Simulation summary

According to GGA-PBEsol, neutral In on the Au site (next to 5 In and 3 Sb) in gold indium bismuth antimonide (Au₄In₄Bi₃Sb) (Cm, No. 8) (supercell of 36 atoms) has a DOS within ~0.4 eV of E_F of 0.403 states/eV per atom. At the r²SCAN level, Mn3Ir2Pt10Ga (Pmm2) (close pair) shows a DOS within ~0.4 eV of E_F of 0.664 states/eV per atom, a spin polarization around the Fermi energy of 19.24 %, a total magnetic moment per cell of 12.81 μB, a largest atomic spin magnetic moment of 4.124 μB and a pair binding energy (negative = bound) of -0.078 eV. According to optB88-vdW, Cu substituting for Nb (site 2 of 2) in NbSe2 (P63/mmc) (1 in 12) has a DOS within ~0.4 eV of E_F of 0.669 states/eV per atom. According to r2SCAN+SOC, a neutral Sc-on-Rh antisite (14-fold site) in ScRh4Ga3 (R-3m) (32-atom cell) has a DOS within ~0.4 eV of E_F of 0.359 states/eV per atom. According to GGA-PBEsol, a neutral As monovacancy in Sc₈SiAs₃Te₄ (R-3m, No. 166) (supercell of 32 atoms) has a DOS within ~0.4 eV of E_F of 0.447 states/eV per atom. At the TM level, strontium bismuth telluride (Sr₄BiTe₃) (Pm-3m, No. 221) shows a DOS within ~0.4 eV of E_F of 0.533 states/eV per atom. According to HSE, Sn-site Zn in intermetallic SrCaNi₄Sn₂ (P-6m2, No. 187) (25% Zn doping) has a DOS within ~0.4 eV of E_F of 0.443 states/eV per atom. At the GGA-PBEsol level, neutral Pt on the Ir site in intermetallic Mg₃Ir₂PtIn₃ (P-62m, No. 189) (supercell of 27 atoms) shows a DOS within ~0.4 eV of E_F of 0.415 states/eV per atom. At the GGA-PBEsol level, hafnium zirconium iron arsenide (Hf₄Zr₂FeAs₂) (Amm2, No. 38) shows a DOS within ~0.4 eV of E_F of 0.809 states/eV per atom, an arithmetic mean of the Voigt and Reuss shear moduli of 76.81 GPa, a polycrystalline Young's modulus (Hill) of 195.4 GPa, a highest phonon frequency at q = 0 for the cell used in the calculation of 234.7 cm-1, an E_mix (ref. Zr₆FeAs₂ and Hf₆FeAs₂, both P-62m) of 25.67 meV/atom and a Poisson's ratio (Voigt–Reuss–Hill average) of 0.272. According to GGA-PBEsol, Pt7Ag5 (C2/m) has a DOS within ~0.4 eV of E_F of 0.658 states/eV per atom. At the HSE level, Sn substituting for In in Mg3HfIn4 (C2/m) (1 in 16) shows a DOS within ~0.4 eV of E_F of 0.401 states/eV per atom. At the DFT-LDA level, Al-site Hg (site 8 of 15) in intermetallic Co₄Al₁₃ (Pnnm, No. 58) (1 in every 78 substituted) shows a DOS within ~0.4 eV of E_F of 0.313 states/eV per atom. At the r2SCAN+rVV10 level, neutral interstitial O in Zr₈C₄O (P-4m2, No. 115) (supercell of 26 atoms) shows a DOS within ~0.4 eV of E_F of 0.470 states/eV per atom. According to r²SCAN, a neutral Se monovacancy (next to 1 Ga and 3 V) in vanadium iron gallium selenide (V₃FeGaSe₈) (R3m, No. 160) (supercell of 26 atoms) (remark: doubtful) has a DOS within ~0.4 eV of E_F of 0.399 states/eV per atom, a spin polarization around the Fermi energy of 32.67 %, a total magnetic moment per cell of 9.425 μB and a largest atomic spin magnetic moment of 3.141 μB. According to vdW-DF2, Nb4AlB (P4/mcc) has a DOS within ~0.4 eV of E_F of 0.591 states/eV per atom. At the HSE06+D3(BJ) level, Nb-site W in palladium niobium sulfide (PdNb₂S₆) (C2/m, No. 12) (1 in every 6 substituted) shows a DOS within ~0.4 eV of E_F of 0.117 states/eV per atom. According to r2SCAN+SOC, Ir-site Au in intermetallic ZrIr₂Cu (P4/mmm, No. 123) (25% Au doping) has a DOS within ~0.4 eV of E_F of 0.280 states/eV per atom. At the HSE level, Sb-site Zr in permingeatite (Cu₃SbSe₄) (1 in every 4 substituted) shows a DOS within ~0.4 eV of E_F of 0.298 states/eV per atom. According to mBEEF, Sn substituting for Zr in ScHfZr2N (P2/m) (1 in 12) has a DOS within ~0.4 eV of E_F of 0.864 states/eV per atom. According to r²SCAN, a neutral C monovacancy (site 1 of 2) in SnGe₁₃C₂ (Cm, No. 8) (supercell of 48 atoms) has a DOS within ~0.4 eV of E_F of 0.152 states/eV per atom. According to HSE, Ca-site Sr (14-fold site) in intermetallic Ca₅MgGa₂ (Fmmm, No. 69) (1 in every 20 substituted) has a DOS within ~0.4 eV of E_F of 0.671 states/eV per atom. According to rev-vdW-DF2, Sn-site In (6-fold site) in Sn₄SbP₂ (R-3m, No. 166) (1 in every 16 substituted) (remark: doubtful) has a DOS within ~0.4 eV of E_F of 0.380 states/eV per atom. According to GGA-PBEsol, a neutral Ge vacancy (next to 4 Sn) in Si5Ge2Sn3 (Imm2) (30-atom cell) has a DOS within ~0.4 eV of E_F of 0.183 states/eV per atom. At the GGA-PBEsol level, intermetallic Fe₄Pt₅ (I4/mmm, No. 139) shows a DOS within ~0.4 eV of E_F of 0.994 states/eV per atom, a spin polarization around the Fermi energy of -41.53 % and a largest atomic spin magnetic moment of 2.894 μB.